First-principles data

Q: What does r²SCAN give for Ti3MnCu2Al3 (P-62m, #189)?
A: The wavelength (dip in reflectance) is 400 nm and the reflectance (dip in reflectance) is 46 %.